DFT results

Within HSE06 on r2SCAN geometries, the 24 In atoms in am-InGaZnO₄ (pristine, quenched model 8) (remark: such values missed their lab check, which had only other elements; a learned potential made the glass) is found to have an average magnitude of the ¹¹⁵In quadrupole coupling constant C_Q over all In atoms of 241 MHz, a magnitude of the ¹¹⁵In quadrupole coupling constant C_Q averaged over the 8 atoms with 5 O nearest neighbors of 289 MHz and a magnitude of the ¹¹⁵In quadrupole coupling constant C_Q averaged over the 15 atoms with 6 O nearest neighbors of 207 MHz.